First-principles data

Task: estimate the r²SCAN result for MnIr3Ga2 (P-3m1).
Answer: gain of a spin spiral over the lowest collinear order 0.0 meV per magnetic atom, twist of the spin spiral 0 ° per nm, angle from collinear of the spiral's nearest spins that turn 0.00 ° and share of a twist's cost that competing couplings take away 25 %

Q: What does r²SCAN+U give for ScV$_{2}$O$_{6}$ (Cm, No. 8)?
A: The gain of a spin spiral over the lowest collinear order is 0.0 meV per magnetic atom, the share of a twist's cost that competing couplings take away is 0.00 %, the angle from collinear of the spiral's nearest spins that turn is 0.00 ° and the twist of the spin spiral is 0 ° per nm.

Q: What does r²SCAN give for Fe$_{3}$Ga$_{2}$ (R$\bar{3}$m, No. 166)?
A: The gain of a spin spiral over the lowest collinear order is 0.0 meV per magnetic atom, the share of a twist's cost that competing couplings take away is 25 %, the angle from collinear of the spiral's nearest spins that turn is 0.00 ° and the twist of the spin spiral is 0 ° per nm.

Q: What does r²SCAN+U give for Cu$_{3}$Co$_{9}$O$_{16}$ (Cm, No. 8)?
A: The gain of a spin spiral over the lowest collinear order is 1.3 meV per magnetic atom, the twist of the spin spiral is 265 ° per nm and the period of the spin spiral is 14 Å.

Task: estimate the r²SCAN+U result for orthorhombic MnFeBO4 (Pnma).
Answer: gain of a spin spiral over the lowest collinear order 0.0 meV per magnetic atom, twist of the spin spiral 0 ° per nm, angle from collinear of the spiral's nearest spins that turn 0.00 ° and share of a twist's cost that competing couplings take away 50 %

Q: What does r²SCAN give for hexagonal YMn3O5 (P63/mmc)?
A: The gain of a spin spiral over the lowest collinear order is 5.3 meV per magnetic atom, the twist of the spin spiral is 690 ° per nm and the period of the spin spiral is 5 Å.

Q: What does r²SCAN give for Mn$_{2}$Ni (Pnma, No. 62)?
A: The gain of a spin spiral over the lowest collinear order is 0.0 meV per magnetic atom, the share of a twist's cost that competing couplings take away is 100 %, the angle from collinear of the spiral's nearest spins that turn is 0.00 ° and the twist of the spin spiral is 0 ° per nm.

Task: estimate the r²SCAN+U result for Ni$_{3}$WO$_{6}$ (R3, No. 146).
Answer: gain of a spin spiral over the lowest collinear order 0.0 meV per magnetic atom, twist of the spin spiral 0 ° per nm, angle from collinear of the spiral's nearest spins that turn 0.00 ° and share of a twist's cost that competing couplings take away 0.00 %

Task: estimate the r²SCAN+U result for CuMnSc$_{2}$O$_{5}$ (P$\bar{6}$m2, No. 187).
Answer: gain of a spin spiral over the lowest collinear order 9.2 meV per magnetic atom, twist of the spin spiral 742 ° per nm, period of the spin spiral 5 Å and angle from collinear of the spiral's nearest spins that turn 60 °

Q: What does r²SCAN+U give for Li2CoCrO4 (R-3m)?
A: The gain of a spin spiral over the lowest collinear order is 1.7 meV per magnetic atom, the twist of the spin spiral is 421 ° per nm, the period of the spin spiral is 9 Å and the angle from collinear of the spiral's nearest spins that turn is 60 °.

Q: What does r²SCAN give for Mn$_{6}$MoO$_{12}$ (R$\bar{3}$, No. 148)?
A: The gain of a spin spiral over the lowest collinear order is 0.0 meV per magnetic atom, the twist of the spin spiral is 0 ° per nm and the angle from collinear of the spiral's nearest spins that turn is 0.00 °.

Task: estimate the r²SCAN+U result for Na$_{2}$Fe$_{2}$F$_{7}$ (Imma, No. 74).
Answer: gain of a spin spiral over the lowest collinear order 0.0 meV per magnetic atom, share of a twist's cost that competing couplings take away 50 %, angle from collinear of the spiral's nearest spins that turn 0.00 ° and twist of the spin spiral 0 ° per nm

Q: What does r²SCAN+U give for CuFeSc$_{2}$O$_{5}$ (Pmma, No. 51)?
A: The gain of a spin spiral over the lowest collinear order is 0.0 meV per magnetic atom, the angle from collinear of the spiral's nearest spins that turn is 0.00 ° and the twist of the spin spiral is 0 ° per nm.

Q: What does r²SCAN+U give for FeTiO$_{3}$ (P$\bar{1}$, No. 2)?
A: The gain of a spin spiral over the lowest collinear order is 0.0 meV per magnetic atom, the twist of the spin spiral is 0 ° per nm, the angle from collinear of the spiral's nearest spins that turn is 0.00 ° and the share of a twist's cost that competing couplings take away is 25 %.

Task: estimate the r²SCAN+rVV10 result for Bi$_{2}$Cd$_{2}$Mn$_{3}$In$_{2}$Ga$_{2}$Te$_{8}$ (Pmm2, No. 25).
Answer: gain of a spin spiral over the lowest collinear order 3.8 meV per magnetic atom, twist of the spin spiral 227 ° per nm, period of the spin spiral 16 Å and angle from collinear of the spiral's nearest spins that turn 79 °

Q: What does r²SCAN+U give for CuMn$_{3}$O$_{4}$ (C2/m, No. 12)?
A: The gain of a spin spiral over the lowest collinear order is 3.4 meV per magnetic atom, the twist of the spin spiral is 483 ° per nm, the period of the spin spiral is 7 Å and the angle from collinear of the spiral's nearest spins that turn is 35 °.

Q: What does r²SCAN give for CaMnZnP$_{2}$ (P2/m, No. 10)?
A: The gain of a spin spiral over the lowest collinear order is 0.0 meV per magnetic atom, the share of a twist's cost that competing couplings take away is 10 %, the angle from collinear of the spiral's nearest spins that turn is 0.00 ° and the twist of the spin spiral is 0 ° per nm.

Task: estimate the r²SCAN+U result for CuV$_{2}$O$_{6}$ (P$\bar{1}$, No. 2).
Answer: gain of a spin spiral over the lowest collinear order 0.0 meV per magnetic atom, angle from collinear of the spiral's nearest spins that turn 0.00 ° and twist of the spin spiral 0 ° per nm

Task: estimate the r²SCAN+U result for Mg$_{9}$V$_{7}$O$_{16}$ (C2/m, No. 12).
Answer: gain of a spin spiral over the lowest collinear order 6.9 meV per magnetic atom and angle from collinear of the spiral's nearest spins that turn 75 °

Task: estimate the r²SCAN result for NbMn2Rh3 (P-6m2).
Answer: gain of a spin spiral over the lowest collinear order 6.4 meV per magnetic atom, twist of the spin spiral 866 ° per nm, period of the spin spiral 4 Å and angle from collinear of the spiral's nearest spins that turn 60 °

Task: estimate the r²SCAN result for Mn3RuIr2Si3 (Amm2).
Answer: gain of a spin spiral over the lowest collinear order 0.0 meV per magnetic atom, twist of the spin spiral 0 ° per nm, angle from collinear of the spiral's nearest spins that turn 0.00 ° and share of a twist's cost that competing couplings take away 15 %

Q: What does r²SCAN+U give for ZnNiO$_{2}$ (Fd$\bar{3}$m, No. 227)?
A: The gain of a spin spiral over the lowest collinear order is 0.6 meV per magnetic atom, the twist of the spin spiral is 357 ° per nm, the period of the spin spiral is 10 Å and the angle from collinear of the spiral's nearest spins that turn is 75 °.

Q: What does r²SCAN+U give for Mg5VO6 (P4/mmm)?
A: The gain of a spin spiral over the lowest collinear order is 0.0 meV per magnetic atom, the angle from collinear of the spiral's nearest spins that turn is 0.00 ° and the twist of the spin spiral is 0 ° per nm.

Task: estimate the r²SCAN result for InGeRuO6 (P312).
Answer: gain of a spin spiral over the lowest collinear order 4.2 meV per magnetic atom, twist of the spin spiral 611 ° per nm and period of the spin spiral 6 Å

Q: What does r²SCAN+U give for YVO$_{3}$ (P6$_{3}$mc, No. 186)?
A: The gain of a spin spiral over the lowest collinear order is 0.0 meV per magnetic atom, the twist of the spin spiral is 0 ° per nm and the angle from collinear of the spiral's nearest spins that turn is 0.00 °.

Task: estimate the r²SCAN result for Fe$_{3}$Ga$_{5}$O$_{12}$ (P$\bar{3}$m1, No. 164).
Answer: gain of a spin spiral over the lowest collinear order 10.3 meV per magnetic atom, twist of the spin spiral 759 ° per nm, period of the spin spiral 5 Å and angle from collinear of the spiral's nearest spins that turn 60 °

Q: What does r²SCAN+U give for CaMg$_{9}$V$_{5}$O$_{15}$ (Cm, No. 8)?
A: The gain of a spin spiral over the lowest collinear order is 7.1 meV per magnetic atom and the angle from collinear of the spiral's nearest spins that turn is 48 °.

Task: estimate the r²SCAN result for Cd$_{3}$IrO$_{6}$ (R$\bar{3}$, No. 148).
Answer: gain of a spin spiral over the lowest collinear order 0.0 meV per magnetic atom, share of a twist's cost that competing couplings take away 15 %, angle from collinear of the spiral's nearest spins that turn 0.00 ° and twist of the spin spiral 0 ° per nm

Q: What does r²SCAN+U give for MgW$_{3}$O$_{8}$ (P2/m, No. 10)?
A: The gain of a spin spiral over the lowest collinear order is 0.0 meV per magnetic atom, the twist of the spin spiral is 0 ° per nm, the angle from collinear of the spiral's nearest spins that turn is 0.00 ° and the share of a twist's cost that competing couplings take away is 50 %.

Task: estimate the r²SCAN result for ZrFe3Si2 (P6/mmm).
Answer: gain of a spin spiral over the lowest collinear order 0.0 meV per magnetic atom, twist of the spin spiral 0 ° per nm, angle from collinear of the spiral's nearest spins that turn 0.00 ° and share of a twist's cost that competing couplings take away 35 %

Task: estimate the r²SCAN+U result for Li$_{4}$Co$_{3}$CrO$_{8}$ (R$\bar{3}$m, No. 166).
Answer: gain of a spin spiral over the lowest collinear order 2.0 meV per magnetic atom, twist of the spin spiral 424 ° per nm, period of the spin spiral 8 Å and angle from collinear of the spiral's nearest spins that turn 60 °

Task: estimate the r²SCAN+U result for Mg$_{14}$Cd$_{4}$Ni$_{3}$O$_{21}$ (C2/m, No. 12).
Answer: gain of a spin spiral over the lowest collinear order 1.0 meV per magnetic atom, twist of the spin spiral 242 ° per nm, period of the spin spiral 15 Å and angle from collinear of the spiral's nearest spins that turn 81 °